{"compound": "PaPuO₄", "space_group": "No. 141", "method": "r2SCAN shifted to the HSE06 gap", "calculated onset energy in excess of the band gap Eg [eV]": 0.09, "threshold energy for direct absorption of 10 per micrometer [eV]": 1.68, "direct-transition absorption coefficient α(589 nm) [per μm]": 27, "theoretical maximum power conversion efficiency of a 0.5 μm thick solar cell from direct absorption [%]": 28.0}
{"compound": "B₂S₃", "space_group": "No. 167", "method": "r2SCAN+rVV10 shifted to the HSE06 gap", "calculated onset energy in excess of the band gap Eg [eV]": 0.09, "threshold energy for direct absorption of 10 per micrometer [eV]": 2.71, "direct-transition absorption coefficient α(589 nm) [per μm]": 0.00, "theoretical maximum power conversion efficiency of a 0.5 μm thick solar cell from direct absorption [%]": 16.3}
{"compound": "Cs₃KSe₂", "space_group": "No. 115", "method": "r2SCAN+rVV10 shifted to the HSE06 gap", "calculated onset energy in excess of the band gap Eg [eV]": 0.64, "threshold energy for direct absorption of 10 per micrometer [eV]": 3.62, "direct-transition absorption coefficient α(589 nm) [per μm]": 0.00, "theoretical maximum power conversion efficiency of a 0.5 μm thick solar cell from direct absorption [%]": 2.1}
{"compound": "CdSb₆S₈I₄", "space_group": "No. 2", "method": "r2SCAN+rVV10 shifted to the HSE06 gap", "calculated onset energy in excess of the band gap Eg [eV]": 0.32, "threshold energy for direct absorption of 10 per micrometer [eV]": 2.74, "direct-transition absorption coefficient α(589 nm) [per μm]": 0.00, "theoretical maximum power conversion efficiency of a 0.5 μm thick solar cell from direct absorption [%]": 12.0}